Task: estimate the HSE06 hybrid DFT result for a Si atom (bonded to 3 O at 1.63 to 1.70 Å and 1 Al at 2.53 Å; bonded to the added Al; at the interface) at an O vacancy with 2 Al in place of Hf and Zr beside it (charge -2; 1.0 Å into the orthorhombic Hf0.5Zr0.5O2 from the interface) in a stack of o-phase Hf0.5Zr0.5O2(100) on an amorphous SiO2 layer (remark: one small model of the interface; the alloy is an ordered stand-in).
Answer: intrinsic-atomic-orbital (IAO) charge of Si (ground state) 1.16 e

Task: estimate the HSE06 hybrid DFT result for a Si atom (bonded to 3 Si at 2.37 to 2.38 Å; 0.0 Å from the defect's centre; 1.2 Å into the Si from the interface) at a Si dangling bond (backed by three Si, a centre of the Pb family) (charge -1; 1.2 Å into the Si from the interface) in a stack of SiO2 on (111) silicon (model 2) (remark: one small model of the interface).
Answer: intrinsic-atomic-orbital (IAO) charge of Si (ground state) -0.26 e